Sc3HfPt2 (Pmc21); r²SCAN; N(EF) with SOC 0.83 per eV per atom; cohesive energy including spin-orbit coupling 5.71 eV atom⁻¹
tantalum cobalt arsenide (Ta4CoAs) (I422, no. 97); r²SCAN; number of electrons in occupied 5d states per Ta atom 4.1; normalized first moment of the occupied Ta 5d projected density of states about EF -2.37 eV; number of electrons in occupied 3d states per Co atom 7.8; normalized first moment of the occupied Co 3d projected density of states about EF -2.13 eV; number of electrons in occupied 4s states per As atom 1.4; normalized first moment of the occupied As 4s projected density of states about EF -13.25 eV
Cs6AuH3Br2 (C2/m, no. 12); r2SCAN+SOC; VB spin splitting 0.00 meV; VB spin-splitting coefficient α 0.00 eV Å; conduction band spin-splitting energy 0.00 meV; spin-splitting coefficient α for conduction electrons 0.00 eV Å
Rb2ThRe2N6 (C2/m); r²SCAN; shortest Re–N bond length 1.77 Å; shortest Th–N bond length 2.42 Å; shortest Rb–N bond length 3.15 Å
Ca3Cu3Ge (C2/m); r²SCAN; volume 22 Å³/atom
intermetallic La4RhPt2 (C2/m, no. 12); r²SCAN; stiffness coefficient c46 -3.0 GPa
C15H7FO2 (P-1, no. 2); r2SCAN+rVV10; stiffness coefficient c45 4.7 GPa; stiffness coefficient c46 -1.8 GPa; stiffness coefficient c56 -2.0 GPa
intermetallic CaScAuZn (P4mm, no. 99); r²SCAN; volume 21 Å³/atom
Ti(TeO3)2 (P2_1/c, no. 14); r²SCAN; volume 15 Å³/atom
Y6Pt2Se3S (C2/m, no. 12); r²SCAN; stiffness coefficient c11 127 GPa; stiffness coefficient c12 46.4 GPa; stiffness coefficient c13 51.4 GPa; stiffness coefficient c22 126 GPa; stiffness coefficient c23 53.1 GPa; stiffness coefficient c33 121 GPa
potassium strontium tin phosphide (K4Sr2SnP4) (Cc, no. 9); r2SCAN+rVV10 shifted to the HSE06 gap; calculated absorption onset energy minus bandgap 0.13 eV; threshold energy for direct absorption of 10 per micrometer 2.63 eV; direct optical absorption coefficient α at λ = 589 nm 5.1 per μm; ideal solar cell efficiency for a 0.5 μm thick absorber with direct absorption only 27.0 %
C8H22I6N2Pb (P2_1/c, no. 14); r2SCAN+rVV10 shifted to the HSE06 gap; zero-frequency electronic refractive index 1.97; ε_inf 3.89; 589 nm refractive index 2.08; birefringence Δn at long wavelengths 0.112; Δn(589 nm) 0.117; Abbe no. 10
cerium iron hydride (Ce2Fe17H3) (R-3m, no. 166); r²SCAN; Ce-5d N(EF) per eV per Ce atom 0.36; Ce-4f N(EF) per eV per Ce atom 1.88; Fe-3d N(EF) per eV per Fe atom 0.45; H-1s N(EF) per eV per H atom 0.057
intermetallic Cr2RuRh (Pmmn, no. 59); r²SCAN; ωp 3.58 eV; vF,rms 3.09 ×10⁵ m/s; product of electrical resistivity ρ and carrier mean free path λ 13.3 ×10⁻¹⁶ Ω m²; lowest plasma frequency ωp 3.05 eV; ωp,max 3.93 eV; ρ × λ (best axis) 10.8 ×10⁻¹⁶ Ω m²
cesium rubidium mercury fluoride (CsRbHg2F8) (I-4, no. 82); r²SCAN; average partial charge on cesium by Bader partitioning 0.94 e; average partial charge on rubidium by Bader partitioning 0.92 e; average partial charge on mercury by Bader partitioning 1.59 e; average partial charge on fluorine by Bader partitioning -0.63 e
BiAuTe (P3m1); r2SCAN+rVV10; CIELAB lightness L* 92; CIELAB red-green coordinate a* 0.00; b* 1; colour coordinate C* (CIELAB) 1
Sc4SnSbN2 (P-6m2); r²SCAN; volume 17 Å³/atom
manganese iron chromium oxide (Mn3FeCr8O16) (Cm, no. 8); r2SCAN+U; B/G 2.67; compressional wave velocity 7.57 km s⁻¹; transverse sound velocity 3.79 km s⁻¹; average acoustic velocity 4.25 km s⁻¹; Debye temperature (ΘD) 574 K; minimum lattice thermal conductivity κ_min 1.7 W/(m K)
Rh4CuAl5 (P4/mmm); r²SCAN; average partial charge on rhodium by Bader partitioning -2.16 e; average partial charge on copper by Bader partitioning -1.33 e; average partial charge on aluminum by Bader partitioning 1.99 e
magnesium tungsten oxide (Mg3WO6) (R-3, no. 148); r²SCAN; mean Bader atomic volume of magnesium 4.8 Å^3; mean Bader atomic volume of tungsten 8.4 Å^3; mean Bader atomic volume of oxygen 14.3 Å^3
intermetallic Mg2AuGa2 (C2/m, no. 12); r²SCAN; imaginary dielectric function ε2 (interband only) at 0.5 eV 83; imaginary dielectric function ε2 (interband only) at 0.75 eV 52; imaginary dielectric function ε2 (interband only) at 1 eV 32; imaginary dielectric function ε2 (interband only) at 1.25 eV 28; imaginary dielectric function ε2 (interband only) at 1.5 eV 26; imaginary dielectric function ε2 (interband only) at 2 eV 23
lanthanum cobalt germanide (LaCo2Ge) (P6_3/mmc, no. 194); r²SCAN; volume 19 Å³/atom
La3Cu4P4O2 (I4/mmm); r²SCAN; unscreened intraband plasma energy 2.70 eV; minimum unscreened ħω_p over polarizations 0.99 eV; energy of the lowest-lying plasmon 1.00 eV; energy width of the transparent range above the plasmon 0.00 eV; absorptance averaged over the solar spectrum in the opaque limit 61 %; daylight transmittance of a 10 nm film 32 %
Y8PtSb3Te4 (R-3m, no. 166); r2SCAN+rVV10; stiffness coefficient c11 111 GPa; stiffness coefficient c12 34.1 GPa; stiffness coefficient c13 45.4 GPa; stiffness coefficient c33 96.6 GPa; stiffness coefficient c44 50.2 GPa; stiffness coefficient c14 -17.4 GPa
Ca5Si2As6 (Pbam, no. 55); r²SCAN; ΔEf -1.1 eV atom⁻¹
Ba3Al2UO8 (P-3m1); r2SCAN+U; E_above_hull 52 meV/atom; density 6.08 g/cc
Sr2Au4Zn3Ge (P-4m2); r²SCAN (remark: metallic, and in good metals electrons carry most of the heat); B/G 4.20; compressional wave velocity 3.25 km s⁻¹; transverse sound velocity 1.38 km s⁻¹; average acoustic velocity 1.56 km s⁻¹; Debye temperature (ΘD) 168 K; minimum lattice thermal conductivity κ_min 0.44 W/(m K)
strontium phosphide (SrP5) (P2_1/m, no. 11); r²SCAN; stiffness coefficient c44 23.4 GPa; stiffness coefficient c55 22.6 GPa; stiffness coefficient c66 24.2 GPa; stiffness coefficient c15 -11.8 GPa; stiffness coefficient c25 -7.5 GPa; stiffness coefficient c35 -11.1 GPa
intermetallic Pd4CuAl (Cmmm, no. 65); r²SCAN; copper electric field gradient (Vzz) -1.69 ×10²¹ V/m²; EFG asymmetry parameter η at the Cu site 0.21; Cu quadrupolar coupling constant CQ (absolute value) 8.98 MHz; highest Cu NQR frequency 4.52 MHz; aluminum electric field gradient (Vzz) -0.44 ×10²¹ V/m²; EFG asymmetry parameter η at the Al site 0.04
barium silver niobium sulfide (Ba3AgNbS6) (R-3c, no. 167); r2SCAN+rVV10; calculated direct gap Eg^dir 1.00 eV
lithium thallium indium telluride (Li2TlInTe4) (I-4, no. 82); r2SCAN+rVV10; in-plane electron effective mass m*ab 0.39 mₑ; electron effective mass along the c axis 0.79 mₑ
copper palladium oxide (CuPdO3) (P-1, no. 2); r²SCAN; volume 10 Å³/atom